First-principles data

Q: What does r2SCAN meta-GGA give for an H atom (neighbours Zn at 1.77 Å (which has 4 O), In at 1.94 Å (4 O), Zn at 1.95 Å (3 O); nearest O at 2.54 and 2.61 Å) at an O vacancy holding two H (charge +1; as two H on metals; the missing O was bonded to 2 In and 2 Zn; nearest metals Zn at 2.0 Å, In at 2.0 Å, Zn at 2.2 Å, In at 2.9 Å and Ga at 3.0 Å) in amorphous indium gallium zinc oxide with an atomic ratio of In:Ga:Zn = 1:1:4 (remark: a learned potential made the glass; the structure isn't a minimum in HSE06; this form is never the stable one in HSE06)?
A: The s-orbital spin population in the atom's PAW sphere is 0.018 electrons.

Task: estimate the PBE0-D3(BJ)/SMD//B3LYP-D4 result for Ge-Si scission by HO2⁻(aq) (no O-O scission in the anion, SiGe modeled as the cluster GeH2(SiH3)-SiH3) (3 more waters included explicitly, 1 mol dm⁻³ etchant, proceeds directly with no adduct) (remark: this method missed its lab check; the change with temperature is unreliable; rough, as its top isn't a saddle; ωB97M-V's barriers for Ge and SiGe are far above those from measured etch rates).
Answer: log10 of the Eyring rate constant per bond (s⁻¹) at 80 °C and 1 M etchant -7.0

Task: estimate the ωB97X-D3(BJ) result for gaseous NEtMe⁺ (singlet, rearranged, cation of: ethylmethylaminyl radical).
Answer: zero-point energy 3.031 eV

Q: What does r2SCAN meta-GGA give for interstitial Cu in organosilicate glass (SiCOH) with a CH3/Si ratio of 2/3 (-1 charge state, Fermi level at the middle of the gap, averaged over supercells using the most stable site in each) (remark: not checked against measurements; the glass is a bond-switching model)?
A: The solution energy relative to bulk Cu is 4.10 eV and the solution energy (atomic Cu reference) is 0.20 eV.